K2SiS3 (P-1) / r²SCAN+rVV10 / 3p orbital population per K atom (occupied states): 6.0 / VBM-referenced center of mass of the occupied K 3p partial DOS: -12.71 eV / 3p orbital population per Si atom (occupied states): 2.2 / 3p orbital population per S atom (occupied states): 4.9 / VBM-referenced center of mass of the occupied S 3p partial DOS: -1.68 eV
Cu4Sc3Si4 (Immm) / r2SCAN / reflectivity for light of wavelength 450 nm: 49 % / reflectivity for light of wavelength 550 nm: 51 % / reflectivity for light of wavelength 633 nm: 50 % / reflectivity for light of wavelength 650 nm: 50 %
Sn3Ni12Mn (P4/mmm) / r2SCAN / 3d orbital population per Mn atom (occupied states): 5.7 / barycentre of the filled part of the Mn 3d band referenced to the Fermi energy: -2.60 eV / 3d orbital population per Ni atom (occupied states): 8.9 / barycentre of the filled part of the Ni 3d band referenced to the Fermi energy: -1.90 eV / 5s orbital population per Sn atom (occupied states): 1.5 / barycentre of the filled part of the Sn 5s band referenced to the Fermi energy: -8.58 eV
C4H9Br2NO2 (P212121) / r²SCAN+rVV10 / E_hull: 190 meV/atom / E_coh per atom: 4.05 eV/atom / mass per unit volume: 2.09 g/cc
CoGa4 (Im-3m) / r2SCAN / shear modulus G: 50.5 GPa / E-modulus: 128 GPa / ν: 0.27 / mass per unit volume: 6.73 g/cc / incompressibility K: 93.0 GPa / elastic anisotropy index Aᵁ: 0.01
Tl4InF5 (I4) / r2SCAN / 5p orbital population per In atom (occupied states): 0.8 / VBM-referenced center of mass of the occupied In 5p partial DOS: -4.13 eV / 2p orbital population per F atom (occupied states): 5.6 / VBM-referenced center of mass of the occupied F 2p partial DOS: -4.51 eV
ThCaBr6 (Pmma) / r²SCAN+rVV10 / 6d orbital population per Th atom (occupied states): 2.1 / 5f orbital population per Th atom (occupied states): 0.6 / VBM-referenced center of mass of the occupied Th 5f partial DOS: -2.04 eV / 4p orbital population per Br atom (occupied states): 5.4 / VBM-referenced center of mass of the occupied Br 4p partial DOS: -2.02 eV
Fr2RbTlCl6 (Fm-3m) / r²SCAN+rVV10 / electron effective mass: 0.63 m_0
Pt6CrTa (P4/mmm) / r2SCAN / mean net atomic charge of Ta from Bader analysis: 1.88 e / mean net atomic charge of Cr from Bader analysis: 1.11 e / mean net atomic charge of Pt from Bader analysis: -0.50 e
MgNa3K3Cl8 (R-3m) / r²SCAN+rVV10 shifted to the HSE06 gap / refractive index for 589 nm light polarised normal to the c axis: 1.58 / nc(589 nm): 1.59
Cr2Ni9Zn (P4/mmm) / r2SCAN / product of resistivity and electron mean free path along the least favourable axis: 16.9 ×10⁻¹⁶ Ω m² / current spin polarisation P: 18 %
IrMgKCl6 (P-31c) / HSE06 / calculated smallest direct gap: 3.92 eV / calculated energy gap including spin-orbit interaction: 3.75 eV / calculated spin-orbit-corrected direct band-gap energy: 3.75 eV